First-principles data

| Crystal | Case | Functional | Remark | ⟨τph-def⁻¹⟩ at 2 THz (IFC perturbation only) [ns⁻¹] | ⟨τph-def⁻¹⟩ at 3 THz (IFC perturbation only) [ns⁻¹] | ⟨τph-def⁻¹⟩ at 4 THz (IFC perturbation only) [ns⁻¹] | ⟨τph-def⁻¹⟩ at 6 THz (IFC perturbation only) [ns⁻¹] | ⟨τph-def⁻¹⟩ at 8 THz (IFC perturbation only) [ns⁻¹] | ⟨τph-def⁻¹⟩ at 12 THz (IFC perturbation only) [ns⁻¹] |
|---|---|---|---|---|---|---|---|---|---|
| zinc-blende SiC | Mn on the C site, net charge +2, 3 unpaired e⁻, Mn relaxes off-site to a V-Mn_i-like complex, 1E20 defects/cc, no scattering by free electrons or holes | PBEsol (partly with r2SCAN force constants) + T-matrix and Boltzmann transport | the same calculation in r2SCAN missed its lab check on dopants that give free carriers; the defect's scattering is probably a little low; leaves out scattering by the defect's spin or reorientation; from a small supercell, whose images affect the defect strongly | 0.89 | 8.1 | 99 | 110 | 170 | 160 |